Calculations on CuNi$_{3}$Co$_{4}$ [P2/m] (uniaxial [010] strain of -2%) with EAM (force field) yield an atomic volume of 11.0 Å³ per atom. With PBEsol, we obtain for HgInSb [C2/m] an average distance from the In site to its 6 nearest neighbors of 3.062 Å. Calculations on MgScAlTe4 [I-4] (+1% uniaxial strain along [110], other dimensions held) with GLLB-SC (remark: doubtful) yield a m$_{h}$* (harmonic average over directions) of 1.033 m0. Calculations on AgCo$_{3}$Ir$_{2}$ [P3m1] with PBEsol+SOC yield an average DOS within approximately ±0.2 eV of the Fermi level of 1.119 states/eV per atom, a highest spin moment of any atom of 1.725 μ_B and a max. abs. orbital moment on a single atom of 0.107 μ_B. Calculations on In$_{6}$P$_{4}$AsSb [P3m1] (biaxially strained by -2% in the (0001) plane) with GFN1-xTB (tight binding) yield an E$_{strained}$ − E$_{unstrained}$ of 7.003 meV/atom and an average in-plane stress (tensile positive) of -2.038 GPa. Calculations on Sn$_{2}$GeC [P$\bar{6}$m2] with r²SCAN yield an average DOS within approximately ±0.2 eV of the Fermi level of 0.375 states/eV per atom. With MGGAC, we obtain for Al$_{2}$GaB$_{2}$As$_{5}$ [R3m] a median of the energy distribution of optical transitions of 5.520 eV. Calculations on Sr2HfIrO6 [C2/m, no. 12] with PBEsol yield an average DOS within approximately ±0.2 eV of the Fermi level of 0.488 states/eV per atom, a degree of spin polarisation around E$_{F}$ of -31.96 %, a G$_{H}$ of 50.08 GPa, a Hill Young's modulus E$_{H}$ of 137.6 GPa, a highest spin moment of any atom of 0.392 μ_B and a VRH Poisson's ratio of 0.374.